DFT results

crystal, symmetry, case, functional, result
Pb₃Si₅, "Amm2, orthorhombic", +2.4% shear deformation between [001] and [010], PBEsol, average distance from each atom to its closest neighbor 2.480 Å; minimum distance from Si to its nearest neighbors 2.368 Å; longest Si bond length in the first coordination shell 2.756 Å
SnO₂, "Fm3̄m, cubic", constrained to the VO₂ lattice, LDA, average distance from each atom to its closest neighbor 2.015 Å; average Sn-site bond length (8 nearest neighbors) 2.015 Å
PdMoTe4, P2/m, on the lattice of PtMoTe4, r²SCAN+rVV10, average distance from each atom to its closest neighbor 2.708 Å; average Pd-site bond length (6 nearest neighbors) 2.730 Å
NbOTe, "Cmmm, orthorhombic", constrained to the NbOSe lattice, PBEsol, average distance from each atom to its closest neighbor 2.210 Å; average Te-site bond length (3 nearest neighbors) 2.562 Å